vdW-DF3-opt2 predicts that BaCa7Br8F8 (Cmm2) has a cell volume per atom of 20 Å³ per atom.

r2SCAN predicts that LiSrFe4P4 (P4/mmm) has a cell volume per atom of 15 Å³ per atom.

isotropic Eliashberg theory in r2SCAN gives tetragonal Cu3BeP2 (P-4m2) a superconducting critical temperature Tc (isotropic Migdal–Eliashberg, r2SCAN) of 0.4 K.

rev-vdW-DF2 predicts that cubic PtGa2Cl6 (Fm-3m) has a computed E_gap of 1.4 eV.

G0W0 with spin-orbit coupling predicts that tetragonal CsIn3 (I-4m2) has a computed E_gap of 0.2 eV.

DD-r2SCANH predicts that tetragonal CaTiO3 (calcium titanium trioxide) (P4/mbm) has an excess of the smallest direct bandgap over the fundamental bandgap at the DD-r2SCANH level of 0.22 eV.

HSE06 predicts that CdB21N21 (P-6) has a computed lowest direct bandgap of 4.16 eV.

r2SCAN predicts that Ca2Pd (Pnma) has a density of 3.81 g/cm^3, an energy relative to competing phases of 28 meV per atom, a cohesive energy of the solid of 3.27 eV atom⁻¹ and a density of states at the Fermi level of 0.47 per eV per atom.

G0W0@r2SCAN (with r2SCAN's spin-orbit coupling added) predicts that PbSeO3 (R3m) has a computed direct QP gap (G₀W₀+SOC) of 3.83 eV and a computed minimum direct gap minus fundamental gap from G0W0 with spin-orbit coupling of 0.00 eV.

r2SCAN gives tetragonal LiTiPd2 (I4/mmm) a cell volume per atom of 14 Å³ per atom.

PBEsol predicts that ZrSb (P213) has a 300 K nanowire resistivity for a square cross section 8 nm on a side of 41.3 μΩ cm.

r2SCAN+rVV10 predicts that hexagonal KBaSb (P63/mmc) has a conduction-band density of states effective mass of 0.55 m_0, a m*e along the lightest axis of 0.21 m_0, an electron effective mass in the heaviest direction of 0.47 m_0, a vertical energy gap from the conduction band edge to the next band up of 0.41 eV, a density of states effective mass of holes mdh of 0.27 m_0 and a mh* along the lightest direction of 0.12 m_0.

r2SCAN gives YAlC (Cmcm) a cell volume per atom of 18 Å³ per atom.

r2SCAN+rVV10 gives trigonal Ti2CClF (P3m1) a density of 4.06 g/cm^3, an energy relative to competing phases of 25 meV per atom, a cohesive energy of the solid of 5.97 eV atom⁻¹ and a density of states at the Fermi level of 0.38 per eV per atom.

PBEsol gives RhPdPbSb (P3m1) a formation enthalpy of -0.3 eV atom⁻¹.

PBE predicts that orthorhombic La2YbRu2 (Cmmm) has a density of 8.26 g/cm^3, an energy relative to competing phases of 135 meV per atom, a cohesive energy of the solid of 4.80 eV atom⁻¹ and a density of states at the Fermi level of 1.59 per eV per atom.

r2SCAN predicts that tetragonal NbO(PO4) (niobium oxide phosphate) (P42/mbc) has an electronic dielectric constant of 3.10, a lowest optical phonon frequency at Γ of -14 cm⁻¹ and a wavenumber of the highest vibrational mode at the Brillouin zone center with TO–LO splitting of 1230 cm⁻¹.

HSE06 gives RbInP2Se6 (P312) a computed lowest direct bandgap of 2.34 eV and a density of 3.70 g/cm^3.

r2SCAN gives cubic HfCu2Zn (Fm-3m) a minimum over directions of the r2SCAN phonon-limited resistivity ρ at 300 K of 17.11 μΩ cm, a ratio of the largest to the smallest principal resistivity calculated with r2SCAN of 1, a phonon contribution to the resistivity at 77 K (Ziman formula, r2SCAN meta-GGA) of 3.38 μΩ cm, a r2SCAN relative temperature coefficient of the electron-phonon resistivity, d(ln ρ)/dT, at 300 K of 0.348 % per K, a Drude relaxation time at 300 K (r2SCAN) of 11.7 fs and a r2SCAN plasma frequency of 4.95 eV.

r2SCAN predicts that hexagonal Ca4Ga2As2S3 (P-6m2) has a cell volume per atom of 23 Å³ per atom.

r2SCAN+rVV10 gives tetragonal Th2COCl2 (P-4m2) a magnetic moment of 0.0 μB/atom.

r2SCAN gives rhombohedral GaGeS (R-3m) a computed lowest direct bandgap of 0.39 eV.

r2SCAN+rVV10, averaged at 300 K predicts that cubic YNiSb (F-43m) has a direction-averaged hole mass of 0.32 m_0.

r2SCAN gives monoclinic NaTe2O6 (P2) a cell volume per atom of 14 Å³ per atom.